Simulation summary

Within r2SCAN+rVV10, polar orthorhombic (Pca21) HfO2 with In on 6.25% of the cation sites and compensating vacancies on 1.56% of the O sites ((111) film at 0% biaxial strain, one quasi-random Hf30In2O63 cell, uniform polarization reversal with the polar and spacer layers swapping roles) (remark: not checked against measurements; another path to the same state is lower) is found to have a polarization switching barrier of 90.6 meV per formula unit. Within r2SCAN meta-GGA, a non-defective In-O bond near the Al2O3-on-In0.5Ga0.5As(001) interface (cation-terminated) (0.5 Å into the amorphous Al2O3 from interface 1, the upper cation-terminated (001) face of In0.5Ga0.5As against Al2O3, total charge 0, reaction: among the atoms of In-O + HF, a step that breaks In-O and F-H and forms O-H) (remark: one path at one site in one model; a more direct path may be much lower; not checked against measurements) is found to have an energy of the transition state with respect to the neutral site plus free HF of 0.51 eV.